According to transition-state theory on optB88-vdW//r2SCAN+rVV10 (no better than guessing on published processes), the initial uptake of tricarbonyl(1,3-cyclohexadiene)ruthenium with no inhibitor on adsorbate-free C54-TiSi2(001) with respect to amorphous SiO2 with 4.1 surface OH groups/nm² (precursor gas at 10 Pa) (remark: r2SCAN+rVV10 missed its lab check on sticking probabilities; first steps on ideal surfaces, not a film's selectivity; one patch of a glass that a learned potential made; the limits are for a further step that takes 1 s or no time; the slab has a lower form; this approach missed its lab check on selectivity; uptake on SiO2 may be too low; uptake on TiSi2(001) may be too high) has a log₁₀ of uptake rate on TiSi2(001) over SiO2 (lower limit, 150 °C) of 1.5, a log₁₀ of uptake rate on TiSi2(001) over SiO2 (lower limit, 250 °C) of 2.3, a log₁₀ of uptake rate on TiSi2(001) over SiO2 (lower limit, 350 °C) of 2.8, a log10(r_TiSi2(001)/r_SiO2) upper bound (150 °C) of 10.0, a log10(r_TiSi2(001)/r_SiO2) upper bound (250 °C) of 10.7 and a log10(r_TiSi2(001)/r_SiO2) upper bound (350 °C) of 9.7.

According to RPBE//rev-vdW-DF2, Al(CH3CH(CH2)CH3)Cl_ads → Al(CH3CH(CH2)CH3)_ads + Cl_ads on RuAl(100) (Al termination) (remark: this method puts whole depositions too far uphill) has a ΔE of reaction with adsorbates at infinite separation of 0.38 eV.

At the r2SCAN level, cleavage on the (211) plane of Cu (Fm-3m) (remark: this method missed its lab check; leaves out plastic flow and lattice trapping) shows a mode I critical stress intensity factor from the Griffith criterion, minimized over crack-front directions of 0.78 MPa m^0.5 and a Griffith K_Ic for the toughest crack-front direction of 0.82 MPa m^0.5.

According to PBEsol, substitutional Sb on the Sn site (SbSn) in rutile SnO2 (charge state +1) has a separation between the antimony atom and each of its 6 nearest oxygen atoms of 2.01 Å and a k_stretch(Sb–O) for the 6 nearest O atoms of 9.3 eV/Å².